Calculated properties

Task: estimate the DFT-HSE06 result for a Ti vacancy in a stack of amorphous Ta2O5 between TiN(001) electrodes with 5.2 more O per nm² (in the electrode's outer plane at interface 1, at a site bonded to 5 N + 1 O, 8.6×10¹³ per cm²) (remark: one site in one model; only its sign was checked against measurements).
Answer: ΔΦe, positive for increasing effective work function 0.01 eV